Calculations on N on O's site next to N on O's site in monoclinic ZrO2 in P21/c (charge +2, spin 1, on the O site with 3 Zr at a mean 2.09 Å and the O site with 3 Zr at a mean 2.09 Å, about C1 symmetry, nucleus: Zr with 6 O at 2.03 to 2.31 Å and 1 N at 2.35 Å, 3.13 Å from the atom with the most spin) with HSE06 (remark: the ground state is unsure; the isotropic part is numerically unsure by about 3 MHz; the isotropic part lacks core polarization) yield a smallest-magnitude principal value of the ⁹¹Zr hyperfine tensor of -18.3 MHz, a zirconium-91 principal hyperfine coupling (intermediate in magnitude) of -18.5 MHz and a ⁹¹Zr hyperfine interaction tensor eigenvalue of greatest magnitude of -29.6 MHz.